Computed values

Task: estimate the ωB97M-V/SMD//B3LYP-D4 result for the first intermediate in the aqueous cleavage of the Si-N bond of Si(OH)2-NH in the ring Si(OH)2NH(SiH2NH)2 (a cluster model of silicon nitride) by acid hydrolysis with H3O⁺ (3 further explicit waters, etchant at 1 mol/L, associative path; at this point: adduct).
Answer: Si-N Wiberg bond order (bond to the leaving group) 0.44, intrinsic atomic orbital charge on the central Si 1.81 e and intrinsic atomic orbital charge on the leaving N -0.94 e